First-principles data

r2SCAN meta-GGA gives an In atom (bonded to 5 O and 1 H; to 5 O without the defect; 1.87 Å from the defect) at interstitial H (charge -1; as H on metal; nearest metals Zn at 1.7 Å, In at 1.9 Å, Zn at 2.6 Å, Ga at 2.8 Å and Ga at 3.0 Å) in amorphous InGaZnO4 (cooled at 270 K/ps) (remark: such values missed their lab check, which had only other elements; a learned potential made the glass; usually not the lowest form at this charge) a quadrupole coupling C_Q of ¹¹⁵In of 203 MHz and a field-gradient asymmetry η of 0.36.
r2SCAN+rVV10 gives an N atom (in AlClH2N; bonded to 2 H and Al; accepting an H bond from O) of the adsorbed product of the step O-AlCl2* + NH3 → O-AlCl(NH2)* + HCl (earlier: AlCl3 monomer binds at O-H and loses Cl as HCl) on SiO2(101) (α-cristobalite, single SiOH: 4.9 nm⁻²) (at a coverage of 0.61/nm²) (remark: the product may have lower forms) a bond length N-H of 1.01 Å, a bond length N-Al of 1.82 Å, a hydrogen-bond length from H to its acceptor (accepted from O) of 1.72 Å and a height above the adsorbate-free surface's top heavy atom of 1.5 Å.
r2SCAN meta-GGA gives Ta solute atom at an Ru lattice site, coherent TB on (111), in ruthenium metal [Fm-3m] (remark: this method missed its lab check) a change in the fault energy per 1% of sites (estimated for a dilute random solution) of -5.3 mJ/m².